{"compound": "wurtzite GaN with Ca on 4.17% of the cation sites and Ti on 4.17% of the cation sites", "system": "stress-free, one quasi-random Ga44Ca2Ti2N48 cell", "method": "HSE06", "remark": "not checked against measurements", "static relative permittivity ε_r normal to c at constant strain": 9.74, "static relative permittivity ε_r along c at constant strain": 10.97}
{"compound": "wurtzite Ga0.75Sc0.25N with B on 12.5% of the cation sites", "system": "stress-free, one quasi-random Ga30Sc12B6N48 cell", "method": "LDA", "remark": "not checked against measurements", "static relative permittivity ε_r normal to c at constant strain": 13.32, "static relative permittivity ε_r along c at constant strain": 14.91}
{"compound": "GaN (wurtzite), La content 33.3% of cation sites", "system": "(0001) film at +1% biaxial strain, one quasi-random Ga32La16N48 cell", "method": "PBEsol", "remark": "not checked against measurements", "static relative permittivity ε_r normal to c at constant strain": 17.99, "static relative permittivity ε_r along c at constant strain": 21.99}
{"compound": "wurtzite GaN alloyed with Sc at 16.7% of cation sites, where Sc-containing and Sc-free basal cation planes alternate", "system": "stress-free, Ga40Sc8N48 cell", "method": "PBEsol", "remark": "not checked against measurements", "static relative permittivity ε_r normal to c at constant strain": 10.82, "static relative permittivity ε_r along c at constant strain": 12.11}
{"compound": "wurtzite GaN with Sr on 4.17% of the cation sites and Zr on 4.17% of the cation sites", "system": "stress-free, one quasi-random Ga44Sr2Zr2N48 cell", "method": "PBEsol", "remark": "not checked against measurements", "static relative permittivity ε_r normal to c at constant strain": 10.82, "static relative permittivity ε_r along c at constant strain": 12.45}
{"compound": "GaN (wurtzite), Lu content 16.7% of cation sites", "system": "(0001) film at 0% biaxial strain, one quasi-random Ga40Lu8N48 cell", "method": "PBEsol", "remark": "not checked against measurements", "static relative permittivity ε_r normal to c at constant strain": 10.64, "static relative permittivity ε_r along c at constant strain": 12.34}
{"compound": "Zn-Si co-doped wurtzite GaN with 16.7% Zn and 16.7% Si on the cation sites", "system": "(0001) film at 0% biaxial strain, one quasi-random Ga32Zn8Si8N48 cell", "method": "r2SCAN+rVV10", "remark": "not checked against measurements", "static relative permittivity ε_r normal to c at constant strain": 9.94, "static relative permittivity ε_r along c at constant strain": 10.88}
{"compound": "GaN (wurtzite), Sc content 41.7% of cation sites", "system": "(0001) film at 0% biaxial strain, one quasi-random Ga28Sc20N48 cell", "method": "PBEsol", "remark": "not checked against measurements", "static relative permittivity ε_r normal to c at constant strain": 11.49, "static relative permittivity ε_r along c at constant strain": 14.56}
{"compound": "GaN (wurtzite), B content 4.17% of cation sites", "system": "(0001) film at +1% biaxial strain, one quasi-random Ga46B2N48 cell", "method": "LDA", "remark": "not checked against measurements", "static relative permittivity ε_r normal to c at constant strain": 10.11, "static relative permittivity ε_r along c at constant strain": 10.88}
{"compound": "wurtzite BeO", "system": "stress-free", "method": "r2SCAN+rVV10", "remark": "not checked against measurements", "static relative permittivity ε_r normal to c at constant strain": 6.66, "static relative permittivity ε_r along c at constant strain": 7.43, "optical dielectric constant normal to the c-axis": 2.95, "optical dielectric constant along the c-axis": 3.01}
{"compound": "wurtzite polymorph of Ga₀.₇₅Sc₀.₂₅N with 2.08 vacancies per 100 cation sites charge-balanced by 2.08 vacancies per 100 N sites", "system": "stress-free, one quasi-random Ga35Sc12N47 cell", "method": "r2SCAN", "remark": "not checked against measurements", "static relative permittivity ε_r normal to c at constant strain": 10.52, "static relative permittivity ε_r along c at constant strain": 12.71}
{"compound": "wurtzite GaN with Ca on 16.7% of the cation sites and Sn on 16.7% of the cation sites", "system": "stress-free, one quasi-random Ga32Ca8Sn8N48 cell", "method": "LDA", "remark": "not checked against measurements; the gap is narrow, which makes responses unsure", "static relative permittivity ε_r normal to c at constant strain": 11.49, "static relative permittivity ε_r along c at constant strain": 13.08}
{"compound": "wurtzite Al0.75Sc0.25N with Hf on 6.25% of the cation sites and compensating vacancies on 2.08% of the cation sites", "system": "stress-free, one quasi-random Al32Sc12Hf3N48 cell", "method": "LDA", "static relative permittivity ε_r normal to c at constant strain": 9.84, "static relative permittivity ε_r along c at constant strain": 15.78}
{"compound": "wurtzite AlN with Mg on 16.7% of the cation sites and Si on 16.7% of the cation sites", "system": "(0001) film at +3% biaxial strain, one quasi-random Al32Mg8Si8N48 cell", "method": "r2SCAN+rVV10", "remark": "not checked against measurements", "static relative permittivity ε_r normal to c at constant strain": 8.80, "static relative permittivity ε_r along c at constant strain": 9.98}
{"compound": "GaN (wurtzite), Sc content 25% of cation sites", "system": "stress-free, one quasi-random Ga36Sc12N48 cell", "method": "HSE06", "remark": "not checked against measurements", "static relative permittivity ε_r normal to c at constant strain": 10.05, "static relative permittivity ε_r along c at constant strain": 12.13}
{"compound": "AlN (wurtzite, P6_3mc)", "system": "stress-free", "method": "HSE06", "static relative permittivity ε_r normal to c at constant strain": 7.72, "static relative permittivity ε_r along c at constant strain": 9.15}
{"compound": "Ca-Zr co-doped wurtzite Al₀.₇₅Sc₀.₂₅N with 4.17% Ca and 4.17% Zr on the cation sites", "system": "stress-free, one quasi-random Al32Sc12Zr2Ca2N48 cell", "method": "LDA", "static relative permittivity ε_r normal to c at constant strain": 10.00, "static relative permittivity ε_r along c at constant strain": 13.79}
{"compound": "GaN (wurtzite, P6_3mc)", "system": "(0001) film at +3% biaxial strain", "method": "r2SCAN+rVV10", "remark": "not checked against measurements", "static relative permittivity ε_r normal to c at constant strain": 10.59, "static relative permittivity ε_r along c at constant strain": 10.91}
{"compound": "Zn-Ti co-doped wurtzite GaN with 8.33% Zn and 8.33% Ti on the cation sites", "system": "(0001) film at 0% biaxial strain, one quasi-random Ga40Zn4Ti4N48 cell", "method": "r2SCAN", "remark": "not checked against measurements", "static relative permittivity ε_r normal to c at constant strain": 10.50, "static relative permittivity ε_r along c at constant strain": 12.38}
{"compound": "Al₀.₇₅Sc₀.₂₅N (wurtzite), La content 16.7% of cation sites", "system": "(0001) film at +1% biaxial strain, one quasi-random Al28Sc12La8N48 cell", "method": "PBEsol", "remark": "not checked against measurements", "static relative permittivity ε_r normal to c at constant strain": 13.52, "static relative permittivity ε_r along c at constant strain": 17.58}
{"compound": "wurtzite AlN doped with O (6.25% of anion sites), charge-compensated by cation vacancies (2.08% of cation sites)", "system": "(0001) film at +3% biaxial strain, Al47N45O3 cell", "method": "r2SCAN", "remark": "not checked against measurements", "static relative permittivity ε_r normal to c at constant strain": 8.10, "static relative permittivity ε_r along c at constant strain": 10.22}
{"compound": "Al₀.₆₇Sc₀.₃₃N (wurtzite), Ga content 8.33% of cation sites", "system": "(0001) film at +1% biaxial strain, one quasi-random Al28Sc16Ga4N48 cell", "method": "r2SCAN", "remark": "not checked against measurements", "static relative permittivity ε_r normal to c at constant strain": 9.77, "static relative permittivity ε_r along c at constant strain": 13.93}
{"compound": "wurtzite-structure Zn₀.₆₇Mg₀.₃₃O with 2.08% cation-site occupancy by zirconium and 2.08% charge-compensating metal-site vacancies", "system": "stress-free, one quasi-random Zn30Mg16ZrO48 cell", "method": "r2SCAN+rVV10", "remark": "not checked against measurements", "static relative permittivity ε_r normal to c at constant strain": 7.37, "static relative permittivity ε_r along c at constant strain": 9.90}
{"compound": "wurtzite AlN with Yb on 8.33% of the cation sites", "system": "stress-free, one quasi-random Al44Yb4N48 cell", "method": "PBEsol", "static relative permittivity ε_r normal to c at constant strain": 8.74, "static relative permittivity ε_r along c at constant strain": 10.68}